First-principles data

With r2SCAN on rescaled RPBE geometries, we obtain for one nitrogen atom captured by a single vacancy in cubic nickel (space group Fm-3m) (spin-polarized, FM order) (remark: not checked against measurements; this functional tends to overestimate metals' moments) a log10 of the vacancies per host atom needed to trap half of the N (100 °C) of -7.6, a log10 of the vacancies per host atom needed to trap half of the N (400 °C) of -4.6 and a log10 of the vacancies per host atom needed to trap half of the N (800 °C) of -3.2. Calculations on N bound to the Ir vacancy in orthorhombic iridium monosilicide (space group Pnma) with r2SCAN (remark: not checked against measurements) yield a log10 of the vacancies per host atom needed to trap half of the N (100 °C) of -23.2, a log10 of the vacancies per host atom needed to trap half of the N (400 °C) of -13.0 and a log10 of the vacancies per host atom needed to trap half of the N (800 °C) of -8.3. Calculations on N bound to the Al vacancy in cubic platinum dialuminide (space group Fm-3m) with RPBE on rescaled r2SCAN geometries (remark: not checked against measurements; a lower, broken-up form of the interstitial isn't counted) yield a log10 of the vacancies per host atom needed to trap half of the N (100 °C) of -11.6, a log10 of the vacancies per host atom needed to trap half of the N (400 °C) of -6.6 and a log10 of the vacancies per host atom needed to trap half of the N (800 °C) of -4.2. Calculations on N bound to the Ru vacancy in tetragonal Al3Ru2 (space group I4/mmm) with r2SCAN (remark: not checked against measurements) yield a log10 of the vacancies per host atom needed to trap half of the N (100 °C) of -15.5, a log10 of the vacancies per host atom needed to trap half of the N (400 °C) of -8.8 and a log10 of the vacancies per host atom needed to trap half of the N (800 °C) of -5.7. Calculations on one nitrogen atom captured by a single vacancy in cubic molybdenum (space group Im-3m) with PBEsol on rescaled r2SCAN geometries (remark: not checked against measurements) yield a log10 of the vacancies per host atom needed to trap half of the N (100 °C) of -26.5, a log10 of the vacancies per host atom needed to trap half of the N (400 °C) of -14.7 and a log10 of the vacancies per host atom needed to trap half of the N (800 °C) of -9.3. With r2SCAN, we obtain for one nitrogen atom captured by a single vacancy in cubic wolfram (space group Im-3m) (remark: not checked against measurements) a log10 of the vacancies per host atom needed to trap half of the N (100 °C) of -35.6, a log10 of the vacancies per host atom needed to trap half of the N (400 °C) of -19.8 and a log10 of the vacancies per host atom needed to trap half of the N (800 °C) of -12.5. Calculations on N bound to the Al vacancy in cubic AlOs (space group Pm-3m) with PBEsol on rescaled r2SCAN geometries (remark: not checked against measurements; the lone vacancy reconstructs, with one Os atom moved from its own site to a site of Al) yield a log10 of the vacancies per host atom needed to trap half of the N (100 °C) of -10.2, a log10 of the vacancies per host atom needed to trap half of the N (400 °C) of -5.8 and a log10 of the vacancies per host atom needed to trap half of the N (800 °C) of -3.7. Calculations on N bound to the Si vacancy in orthorhombic titanium monosilicide (space group Pnma) with RPBE on rescaled r2SCAN geometries (remark: not checked against measurements) yield a log10 of the vacancies per host atom needed to trap half of the N (100 °C) of -32.3, a log10 of the vacancies per host atom needed to trap half of the N (400 °C) of -17.9 and a log10 of the vacancies per host atom needed to trap half of the N (800 °C) of -11.3. With RPBE on rescaled r2SCAN geometries, we obtain for N bound to the Cu vacancy in tetragonal copper dialuminide (space group I4/mcm) (remark: not checked against measurements) a log10 of the vacancies per host atom needed to trap half of the N (100 °C) of -3.8, a log10 of the vacancies per host atom needed to trap half of the N (400 °C) of -2.6 and a log10 of the vacancies per host atom needed to trap half of the N (800 °C) of -2.0.